DFT results

amorphous InGaZnO4 quenched at 3 K/ps, Ga atom (neighbours O at 1.79, 1.80 and 1.87 Å; nearest metal Zn at 2.87 Å; 1.6 Å from the defect) with the most spin in its sphere at an O vacancy (charge +1; the missing O was bonded to 2 In, 1 Ga and 1 Zn; nearest metals Ga at 1.6 Å, Zn at 2.0 Å, In at 2.1 Å, In at 2.5 Å and Zn at 3.3 Å) / HSE06 on r2SCAN geometries (remark: a learned potential made the glass; this form is never the stable one in HSE06) / atomic s spin population ρs in the PAW sphere: 0.031 electrons / on-site p spin magnetisation within the PAW radius: 0.074 electrons / l = 2 spin population in the atom's PAW augmentation sphere: 0.016 electrons
amorphous Ga-Zn oxide (Ga:Zn = 2:1), Zn atom (neighbours O at 1.98, 1.99, 2.12, 2.12 and 2.27 Å; nearest metal Zn at 2.85 Å; 2.8 Å from the defect) at interstitial H (charge 0; as H on metal; nearest metals Zn at 1.7 Å, Ga at 1.9 Å, Ga at 2.6 Å, Zn at 2.8 Å and Ga at 3.4 Å) / r2SCAN (remark: a learned potential made the glass; the structure isn't a minimum in HSE06; this form is never the stable one in HSE06) / atomic s spin population ρs in the PAW sphere: -0.001 electrons / on-site p spin magnetisation within the PAW radius: -0.001 electrons / l = 2 spin population in the atom's PAW augmentation sphere: 0.000 electrons